Computed values

Q: What does GFN1-xTB (tight binding) give for a sheet of W2Se3S (+1% biaxial strain in its plane)?
A: The calculated minimum vertical band gap is 1.923 eV.

Q: What does LDA+U give for thortveitite-type Mn2P2O7 (space group C2/m)?
A: The magnetic moment is 0.91 μ_B/atom.

Task: estimate the LDA result for tetragonal HfO$_{6}$Pb$_{2}$Ru (space group I4/m) (remark: doubtful: it includes the strain energy of another functional's geometry).
Answer: heat of formation -2.17 eV per atom

Task: estimate the PBEsol result for hexagonal Cu$_{2}$La (space group P6/mmm) (-0.5% (11$\bar{2}$0) biaxial strain).
Answer: strain perpendicular to the (11$\bar{2}$0) plane 0.523 %

Task: estimate the PBE result for CeH3O3 (space group P63/m).
Answer: crystallographic density D$_{x}$ 4.510 g cm⁻³, average nearest-neighbour interatomic distance 1.200 Å, a-axis lattice constant 6.577 Å, c-axis length 3.757 Å and mean distance d$_{avg}$ of the 15 nearest atoms from the Ce site 2.695 Å
When CeH3O3 (P63/m) is measured, a = 6.5, c = 3.82 Å (hexagonal).

Task: estimate the GFN1-xTB (tight binding) result for rock-salt TiN (space group Fm-3m) (+1.5% biaxial strain in the (110) plane, other dimensions held).
Answer: lowest zone-center optical phonon frequency (negative if imaginary) 245.8 1/cm

Task: estimate the GFN1-xTB (tight binding) result for Ge2Si5C5 (space group P3m1) (remark: doubtful: it relaxed to a cell whose proportions differ from the given one's by over 8%).
Answer: D(E) averaged from about 0.4 eV below to about 0.4 eV above E$_{F}$ 0.239 states/eV per atom

Task: estimate the LDA result for Na4SrS2F2 (space group P4/mmm).
Answer: calculated bandgap energy 1.54 eV

Q: What does HSE06@PBE give for LiTaO3 (space group R-3c) (at 8 GPa)?
A: The calculated minimum vertical band gap is 5.329 eV.
As measured, LiTaO3 (R3c) at ambient pressure has a smallest direct gap of 4.9 eV (298 K).

Q: What does PBEsol give for tetragonal BrClH$_{2}$Sr$_{2}$ (space group P4mm)?
A: The static ε$_{r}$ is 9.4.

Q: What does revPBE give for rhombohedral AlNi$_{8}$Ta$_{3}$ (space group R3m)?
A: The D(E) averaged from about 0.4 eV below to about 0.4 eV above E$_{F}$ is 1.006 states/eV per atom.

Task: estimate the SevenNet-l3i5 (machine-learned potential) result for Cd2F6KRb (space group P4/mmm).
Answer: bulk modulus B 56 GPa

Task: estimate the PBE+U result for Ag2ZnFeF7 (space group Ima2).
Answer: heat of formation -2.14 eV per atom

Task: estimate the r2SCAN+rVV10 result for monoclinic N$_{2}$NbTa (space group C2) (-0.5% (010) biaxial strain).
Answer: D(E) averaged from about 0.4 eV below to about 0.4 eV above E$_{F}$ 0.113 states/eV per atom

Task: estimate the PET-OMat-S (machine-learned potential) result for double perovskite GaO$_{6}$Sr$_{2}$Ta (space group Fm$\bar{3}$m) (+3% (110) biaxial strain).
Answer: ΔE vs. the undeformed cell 20.59 meV per atom and average in-plane normal stress (+ tensile, − compressive) 8.252 GPa

Q: What does PBE+D2 give for B1-MoN (space group Fm$\bar{3}$m)?
A: The D(E) averaged from about 0.2 eV below to about 0.2 eV above E$_{F}$ is 0.840 states/eV per atom, the avg. Fermi velocity v$_{F}$ is 6.040 10⁵ m/s and the energy per atom referenced to the P63mc structure is 389.7 meV per atom.